First-principles data

crystal  system  theory  remark  result
SiO2 on Si3N4  Si atom (bonded to 2 O at 1.61 to 1.64 Å, 1 N at 1.70 Å and 1 Si at 2.42 Å; 1.3 Å from the defect's centre; 0.1 Å into the amorphous Si3N4 from the interface) at an O vacancy (charge -1; spin moment 1 μB; 0.3 Å into the amorphous Si3N4 from the interface) in a stack  PBEsol ΔSCF on HSE06 geometries  atoms' shifts narrowly missed their lab check; one small model of the interface; the carrier is trapped on other atoms nearby; the frozen core made Si's shifts 12% too large in test molecules  Si 2p binding-energy shift excluding final-state screening, vs. the same atom with no defect -0.89 eV; final-state contribution to the Si 2p core-level shift relative to the same atom without the defect -0.50 eV
HfO<sub>2</sub>/SiO<sub>2</sub> on strained Si<sub>0.75</sub>Ge<sub>0.25</sub>(001) with the in-plane lattice constant of Si  Si atom (bonded to 3 Si at 2.35 to 2.37 Å and 1 Ge at 2.39 Å; 3.9 Å from the defect's centre; 7.3 Å into the Si0.75Ge0.25 from the Si0.75Ge0.25/SiO2 interface at the channel's upper face) at a Si vacancy (charge 0; spin moment 2 μB; 7.3 Å into the Si0.75Ge0.25 from the Si0.75Ge0.25/SiO2 interface at the channel's upper face) in a stack  PBEsol ΔSCF on HSE06 geometries  atoms' shifts narrowly missed their lab check; one small model of the interface; the alloy is an ordered stand-in; the frozen core made Si's shifts 12% too large in test molecules  ΔE<sub>init</sub>(Si 2p) relative to the mean binding energy inside defect-free Si<sub>0.75</sub>Ge<sub>0.25</sub> -0.10 eV; screening contribution to the Si 2p core-level shift, referenced to the average inside the Si<sub>0.75</sub>Ge<sub>0.25</sub> without the defect -0.05 eV
SiO<sub>2</sub>-capped Si<sub>0.75</sub>Ge<sub>0.25</sub>(001) pseudomorphically strained to silicon  Si atom (bonded to 3 Si at 2.32 to 2.36 Å and 1 Ge at 2.39 Å; 3.9 Å from the defect's centre; 6.3 Å into the Si0.75Ge0.25 from the interface) at a Ge vacancy (charge -1; spin moment 1 μB; 6.3 Å into the Si0.75Ge0.25 from the interface) in a stack  PBEsol ΔSCF on HSE06 geometries  atoms' shifts narrowly missed their lab check; one small model of the interface; the alloy is an ordered stand-in; the frozen core made Si's shifts 12% too large in test molecules  ΔE<sub>init</sub>(Si 2p) relative to the mean binding energy inside defect-free Si<sub>0.75</sub>Ge<sub>0.25</sub> -0.51 eV; screening contribution to the Si 2p core-level shift, referenced to the average inside the Si<sub>0.75</sub>Ge<sub>0.25</sub> without the defect -0.02 eV